Calculated properties

A 2D sheet of lead monoselenide was studied in HSE03, where its electron affinity (EA) equals 3.03 eV.

A 2D sheet of Bi₂InSbTe₆ was studied in PBEsol (remark: doubtful), where its electron affinity (EA) equals 4.63 eV.

Within r2SCAN, a sheet of Ga2TeSe (remark: doubtful) is found to have an electron affinity (EA) of 4.04 eV.

Within PBEsol, a 2D sheet of zirconium disulphide (in-plane strain: +1.5%, biaxial) is found to have an electron affinity (EA) of 5.94 eV.

Within RPBE, a 2D sheet of Bi₂Sb₂SeTe₂S₃ is found to have an electron affinity (EA) of 4.79 eV.

Within PBEsol, a sheet of LiGaBr4 is found to have an electron affinity (EA) of 4.95 eV.

Within SCAN, a 2D sheet of BiSb₃Te₆ is found to have an electron affinity (EA) of 4.32 eV.

A sheet of Mo2SeS3 (+0.8% uniaxial strain along a shortest lattice vector) was studied in PBE, where its electron affinity (EA) equals 3.95 eV.